With HSEsol+SOC, we obtain for Si2CGe (space group P3m1) an average volume per atom of 15 Å3/atom.
Calculations on beta-SrBr2 with LDA (remark: without LO-TO splitting) yield a highest optical phonon frequency at Γ of 120 cm-1.